Calculated properties

Q: What does r²SCAN ΔSCF on r²SCAN+rVV10 geometries give for a surface Zr atom (bonded to 6 O, and to Cl of the adsorbate; 1.1 Å below the adsorbate-free surface's top heavy atom) beside reacted SiMe3Cl (split into C3H9Si (on O) and Cl (on Zr)) on bare, unpassivated (001) surface of the monoclinic polymorph of ZrO2 (surface coverage 0.93 nm⁻²) (remark: its lab check passed, but had no case like this; the surface is metastable, as it has a lower form; its calibration, in a metal, may not carry over; other products may be lower; less sure for a transition metal in a compound)?
A: The binding energy Eb of the zirconium 3d5/2 level with respect to the vacuum level of the surface without adsorbates (calibrated to one measured line) is 187.11 eV.